Calculated properties

[DFT-PBE] Sn₃TiO₈ (#21): enthalpy of formation = -1.9 eV atom⁻¹